First-principles data

crystal, space group, system, functional, remark, result
gaseous NO, -, name: nitric oxide, ωB97M-V without VV10//ωB97X-D3(BJ), -, electric dipole moment 0.14 D
"GaAs(110) with coadsorbed OH and H, one on each first-layer Ga and As atom, respectively", -, surface As atom (bonded to H and 3 Ga; 1.6 Å below the surface's top heavy atom; one of 6 alike), HSE06 ΔSCF on r²SCAN+rVV10 geometries, "its lab check passed, but had no case like this; the surface is metastable, as it has a lower form", As 3d5/2 core-level shift with respect to the substrate line 0.52 eV
polar Pca2₁ phase of ZrO2 with 9.38 cat.% Ca and compensating vacancies on 4.69% of O sites, -, "no applied stress, one SQS realization with cell contents Zr29Ca3O61", GGA-PBEsol, the polar phase is strongly distorted, "direction-averaged clamped-strain static permittivity 28.8; low-frequency dielectric constant along [100], the long axis, at constant strain 25.8; ε_b at fixed strain (static) 27.8; ε_33^S (static, polar axis c) 32.8"
BO* → B* + O* on Al-terminated γ-TiAl(110), -, -, harmonic transition-state theory on r²SCAN+rVV10//rev-vdW-DF2, the same calculation in rev-vdW-DF2 missed its lab check on barriers; the slab's lower magnetic state isn't used, "log10(k_1/s⁻¹), forward step, T = 200 °C 2.5; log10(k_1/s⁻¹), forward step, T = 300 °C 4.2; log10(k_1/s⁻¹), forward step, T = 400 °C 5.5; log10(k_rev/s⁻¹) at 300 °C, per site at unit coverages 1.5"
interstitial H near the interface of HfO2/SiO2 on Si0.75Ge0.25(001) strained to Si, -, "0.5 Å into the Si0.75Ge0.25 from interface 4, the lower (001) face of Si0.75Ge0.25 against SiO2, bonded to 1 Si at charge +1, bonded to 1 Si at charge -1", TASK, one site in one model; the same calculation in HSE06 missed its lab check, effective correlation energy U_eff at charge state 0 -0.39 eV
Ru(chd)(CO)3 adsorbed on Ru/Si-terminated CsCl-type RuSi(110), -, "chd: 1,3-cyclohexadiene", rev-vdW-DF2, -, "ΔE_ZPE upon adsorption -0.05 eV; q_ads (Bader) 0.02 e; ΔWF on adsorption, 1.7 nm² per adsorbate 0.07 eV; ω_max of the adsorbate (harmonic) 3090 cm^-1"
"Si(111), with one H on each top Si atom", -, "etch step (*Si)3SiF + HF(g) → (*Si)2SiF2 + *SiH (HF breaking the Si-Si back bond), 1.15 nm² cell", r²SCAN+rVV10, -, "interatomic Si-F distance in the activated complex (bond made by the reaction) 1.88 Å; interatomic Si-H distance in the activated complex (bond made by the reaction) 1.79 Å; r(F-H) at the TS, bond broken 1.14 Å; Si-Si distance at the transition state, a bond that the reaction breaks 2.75 Å; ν_imag of the transition state (lower bound) 826 cm^-1"
face-centered cubic iridium, -, -, RPBE, not checked against measurements, squared free-carrier (Drude) plasma energy 106 eV²
splitting of adsorbed CH2NCH into adsorbed CH2NC and one hydrogen adatom on the nitrogen-terminated (10-11) plane of epsilon-phase TaN, -, -, rev-vdW-DF2, "the barrier may be too low, as DFT didn't follow the whole path", C-H bond length in the transition state (breaking bond) 1.75 Å; TS imaginary mode frequency with a frozen slab (absolute value) 554 cm^-1; net adsorbate charge at the transition state from Bader analysis -1.53 e; ZPE(TS) − ZPE(reactant state) -0.14 eV
*HCO → *CH + *O over Rh(111), -, -, optB88-vdW//rev-vdW-DF2, the same calculation in rev-vdW-DF2 missed its lab check, activation energy (E_a) relative to the adsorbed reactant state 1.32 eV
peroxide-type STH defect (q = +2) in a-InGaZnO (In/Ga/Zn = 2/1/2), -, "on atoms at most a few Å from an O site at the VB maximum, starting bond distances to Zn/In/In = 1.98/2.13/2.14 Å", HSE, "a learned potential made the glass; not checked against measurements, and a related check on crystals missed; one site in one model", (0/2+) CTL below the CBM 1.09 eV; (0/2+) CTL above the VBM 1.29 eV
zincblende boron nitride, -, "oxygen-on-nitrogen substitution, total spin moment of 0 μB in the +1 charge state and 1 μB in the 0 charge state", HISS, one charge is never the lowest (negative U); from an extrapolated curve; such values missed their lab check, "reorganisation energy λ for q = 0, starting at the q = +1 equilibrium geometry 1.13 eV; Huang–Rhys factor for lattice relaxation after the charge-state change +1 → 0, evaluated in charge state 0 15"
gas-phase reaction SiCl3(CH2CH2CH3) + cyclo[NHSiH2NHSiH2] → SiCl2(CH2CH2CH3)(cyclo[NSiH2NHSiH2]) + HCl, -, second reactant: a molecular model of a silazane ring of two Si; surface modeled: silicon nitride, transition-state theory with Eckart tunneling on ωB97M-V//ωB97X-D3(BJ), "not checked against measurements; a structure keeps a stray imaginary mode; part of the path wasn't followed, so the barrier may be higher", decadic logarithm of the fraction of reactive collisions in the infinite-pressure limit at 100 °C -13.2; decadic logarithm of the fraction of reactive collisions in the infinite-pressure limit at 200 °C -11.8; decadic logarithm of the fraction of reactive collisions in the infinite-pressure limit at 300 °C -10.9; decadic logarithm of the fraction of reactive collisions in the infinite-pressure limit at 400 °C -10.3
CH3NC(CH3)(O)NCH2_ads on cobalt (0001), -, -, RPBE//rev-vdW-DF2, the same calculation in rev-vdW-DF2 missed its lab check, "ΔE_form (ref. CH4(g), NH3(g), H2O(g), H2(g)) 7.42 eV"
Re (rhenium), #194, -, r²SCAN, -, lattice parameter along the a axis 2.759 Å; lattice parameter c 4.460 Å
C2H4 adsorbed on Mo/N-terminated β-Mo2N(001), -, -, optB88-vdW//rev-vdW-DF2, the same calculation in rev-vdW-DF2 missed its lab check on binding energies, "ΔG of adsorption at 200 °C and a pressure of 10 Pa, harmonic adsorbate model -0.27 eV; ΔG of adsorption at 300 °C and a pressure of 10 Pa, harmonic adsorbate model -0.02 eV; ΔG of adsorption at 400 °C and a pressure of 10 Pa, harmonic adsorbate model 0.23 eV"